First-principles data

orthorhombic IrRuGe2 (0 1 0) surface (Pmn2_1, orthorhombic), 17.6 Å film
functional: GGA-PBEsol
surface energy per unit area: 2.42 J/m^2